PtCs₂IClBr₂ [Pm]
functional: DFT-PBEsol
formation energy: -1.28 eV per atom

AgRbCsSb [P2₁/m]
functional: rSCAN
remark: doubtful: it includes the strain energy of another functional's geometry
formation energy: -0.46 eV per atom

V6RuCo [Pm-3]
functional: PET-OMat-S (machine-learned potential)
formation energy: -0.21 eV per atom

Zn₂SnPbTe₄ [C2/m]
functional: MS-PBEl
remark: doubtful: it includes the strain energy of another functional's geometry
formation energy: -0.20 eV per atom

FeLuKCl₆ [P312]
functional: DFT-r2SCAN
formation energy: -2.01 eV per atom

Pt₃Nb₂ [Immm]
functional: DFT-PBEsol
formation energy: -0.69 eV per atom

PtVHf₂ [P4/mmm]
functional: BEEF-vdW
formation energy: -0.51 eV per atom

WNb₂Hf₂C₅ [R3m]
functional: DFT-HSE06
formation energy: -0.67 eV per atom

Np3Tl [Pm-3m]
functional: DFT-PBEsol
formation energy: 0.79 eV per atom

Al3B5N5As3 [P3m1]
functional: SCAN+rVV10
formation energy: -0.18 eV per atom

HfNa₂Cl₄Br₂ [C2/m]
functional: DFT (LDA)
remark: doubtful: it includes the strain energy of another functional's geometry
formation energy: -1.87 eV per atom

AlZn₂Zr₅ [I4/mmm]
functional: RPA@r2SCAN
formation energy: -0.27 eV per atom

SnSi₂O₆ [C222], P2 site ordering, fraction of unlike pairs = 67%
functional: DFT-r2SCAN
formation energy: -2.47 eV per atom

Co₄Y₃As₄ [Immm]
functional: optB88-vdW
remark: doubtful: it includes the strain energy of another functional's geometry
formation energy: -0.79 eV per atom

CrLaH₆ [R3̄m]
functional: MACE-MPA-0 (machine-learned potential)
remark: not the ground state
formation energy: -0.23 eV per atom

GaIr₂Fe₄Si [P4̄m2]
functional: DFT-r2SCAN
formation energy: -0.32 eV per atom

TlHg₂CuSe₄ [Cm]
functional: DFT (LDA)
remark: doubtful: it includes the strain energy of another functional's geometry
formation energy: -0.13 eV per atom

silicon ditelluride (SiTe₂) [Pa3̄]
functional: DFT-HSE06
remark: doubtful: it includes the strain energy of another functional's geometry
formation energy: 0.26 eV per atom

Li₂GeBr₄ [I4/mmm]
functional: DFT-HSE06
remark: doubtful: it includes the strain energy of another functional's geometry
formation energy: -1.03 eV per atom

CuLi₃Br₆ [R3]
functional: DFT-r2SCAN
formation energy: -1.21 eV per atom

Ag₃AuZn [Cm], Cm site ordering, fraction of unlike pairs = 56%
functional: DFT-r2SCAN
formation energy: -0.05 eV per atom

VNiO₃ [R3̄]
functional: DFT-r2SCAN
formation energy: -2.02 eV per atom

Ni₁₀WCr [Cm]
functional: mBEEF
remark: doubtful: it includes the strain energy of another functional's geometry
formation energy: 0.06 eV per atom

TaMoW6 [Cmmm]
functional: DFT-HSE06
formation energy: -0.05 eV per atom

PbSnIn₂Cu₈Sb₄ [Cmmm]
functional: DFT-PBEsol
remark: doubtful: it relaxed to a cell whose proportions differ from the given one's by over 8%
formation energy: 0.21 eV per atom

NbAu3Zn2 [P4/mmm]
functional: BEEF-vdW
formation energy: -0.15 eV per atom

NbPt4Se10 [C2/m]
functional: r2SCAN+rVV10
formation energy: -0.49 eV per atom

Fe₂CrMgB₄ [Pmmm]
functional: DFT-PBEsol
formation energy: -0.38 eV per atom

ZrTi4Se10 [P-3m1]
functional: DFT-HSE06
remark: doubtful: it includes the strain energy of another functional's geometry
formation energy: -1.32 eV per atom

SnCd₂Pb₂Se₅ [R3̄m], R3̄m site ordering, fraction of unlike pairs = 25%
functional: DFT-PBEsol
formation energy: -0.49 eV per atom

MnCuNi2Al4 [P4/mmm]
functional: DFT-r2SCAN
formation energy: -0.48 eV per atom

PdCoRuV [Pmmm]
functional: DFT-PBEsol
formation energy: -0.12 eV per atom